First-principles data

1. Zr<sub>2</sub>La<sub>4</sub>SiO<sub>12</sub> (space group No. 148): MACE-MPA-0 (machine-learned potential) Hill-averaged shear modulus G<sub>H</sub> 67.06 GPa, isotropic Young's modulus in the Voigt–Reuss–Hill (VRH) scheme 176.1 GPa, elastic constant C<sub>11</sub> 268.2 GPa, elastic constant C<sub>12</sub> 124.0 GPa, elastic constant C<sub>13</sub> 109.4 GPa, elastic constant C<sub>33</sub> 207.2 GPa